Calculated properties

* RbMoSeO6 (P312), on the lattice of RbMoTeO6: LDA+SOC density of states within about 0.2 eV of the Fermi level 0.185 states/eV per atom
* L12 CrPd3 (Pm-3m): WC (remark: not the ground state) density of states within about 0.2 eV of the Fermi level 1.435 states/eV per atom, mean Fermi velocity 2.407 10⁵ m/s, spin polarisation near the Fermi level 55.38 %, largest spin moment on one atom 2.733 μB